With r2SCAN, we obtain for Sc3Ir3Ge2Si (P-62m) an elastic constant (C11) of 337 GPa, an elastic constant (C12) of 116 GPa, an elastic constant (C13) of 110 GPa, an elastic constant (C33) of 279 GPa and an elastic constant (C44) of 103 GPa.

With r2SCAN, we obtain for Co3NbTi4 (#47) an elastic constant (C11) of 253 GPa, an elastic constant (C12) of 101 GPa, an elastic constant (C13) of 90.9 GPa, an elastic constant (C22) of 219 GPa, an elastic constant (C23) of 97.4 GPa and an elastic constant (C33) of 229 GPa.

With r2SCAN, we obtain for InAg6 (#148) (remark: elastically unstable) an elastic constant (C15) of -20.7 GPa.

Calculations on V2YCaO6 (#4) with r2SCAN+U yield an elastic constant (C11) of 301 GPa, an elastic constant (C12) of 147 GPa, an elastic constant (C13) of 120 GPa, an elastic constant (C22) of 286 GPa, an elastic constant (C23) of 115 GPa and an elastic constant (C33) of 334 GPa.

With r2SCAN, we obtain for Zn4Ir2Sr3 (#12) an elastic constant (C44) of 24.7 GPa, an elastic constant (C55) of 17.7 GPa, an elastic constant (C66) of 23.0 GPa, an elastic constant (C15) of -2.7 GPa, an elastic constant (C25) of -12.8 GPa and an elastic constant (C35) of 0.9 GPa.

With r2SCAN, we obtain for Ca3Pd6Al2 (Im-3m) an elastic constant (C11) of 125 GPa, an elastic constant (C12) of 67.3 GPa and an elastic constant (C44) of 50.4 GPa.

With r2SCAN, we obtain for PdIrBa2Ge (#129) an elastic constant (C11) of 98.0 GPa, an elastic constant (C12) of 40.3 GPa, an elastic constant (C13) of 24.3 GPa, an elastic constant (C33) of 50.4 GPa, an elastic constant (C44) of 7.5 GPa and an elastic constant (C66) of 45.4 GPa.

Calculations on Hf6IrAs2 (P-62m) with r2SCAN yield an elastic constant (C11) of 246 GPa, an elastic constant (C12) of 107 GPa, an elastic constant (C13) of 101 GPa, an elastic constant (C33) of 231 GPa and an elastic constant (C44) of 103 GPa.

Calculations on BaMg4Zn2 (Cmmm) with r2SCAN yield an elastic constant (C44) of 32.4 GPa, an elastic constant (C55) of 22.2 GPa and an elastic constant (C66) of 33.1 GPa.

With r2SCAN, we obtain for In7Sb (Fm-3m) (remark: elastically unstable) an elastic constant (C11) of 39.7 GPa, an elastic constant (C12) of 43.8 GPa and an elastic constant (C44) of 8.2 GPa.

Calculations on MnNb2Hf (#71) with r2SCAN yield an elastic constant (C44) of 88.5 GPa, an elastic constant (C55) of 57.7 GPa and an elastic constant (C66) of 36.8 GPa.

With r2SCAN, we obtain for ZnAu2Cu (#123) an elastic constant (C11) of 194 GPa, an elastic constant (C12) of 109 GPa, an elastic constant (C13) of 142 GPa, an elastic constant (C33) of 151 GPa, an elastic constant (C44) of 59.7 GPa and an elastic constant (C66) of 14.7 GPa.

Calculations on TiNi2B4 (Immm) with r2SCAN yield an elastic constant (C11) of 550 GPa, an elastic constant (C12) of 145 GPa, an elastic constant (C13) of 126 GPa, an elastic constant (C22) of 436 GPa, an elastic constant (C23) of 130 GPa and an elastic constant (C33) of 609 GPa.

With r2SCAN, we obtain for Pd2MgBa (#166) an elastic constant (C11) of 83.1 GPa, an elastic constant (C12) of 28.4 GPa, an elastic constant (C13) of 23.5 GPa, an elastic constant (C33) of 74.8 GPa, an elastic constant (C44) of 14.9 GPa and an elastic constant (C14) of -1.9 GPa.

Calculations on Al3Au2IrZr2Hf (#38) with r2SCAN yield an elastic constant (C11) of 236 GPa, an elastic constant (C12) of 127 GPa, an elastic constant (C13) of 121 GPa, an elastic constant (C22) of 235 GPa, an elastic constant (C23) of 102 GPa and an elastic constant (C33) of 236 GPa.

Calculations on ZrCu2BaS4 (#23) with r2SCAN yield an elastic constant (C11) of 83.4 GPa, an elastic constant (C12) of 25.1 GPa, an elastic constant (C13) of 21.8 GPa, an elastic constant (C22) of 44.2 GPa, an elastic constant (C23) of 17.4 GPa and an elastic constant (C33) of 58.4 GPa.